DFT results

We ran r²SCAN+rVV10 with HSE06 band edges on silver in an interstitial position in cubic Al4Sb3As (space group P-43m) (ordered alloy) (remark: a lower state may be missing) and found that its maximum stable charge state, q_max is 1 e and its lowest value of q among the stable charge states is 0.00 e.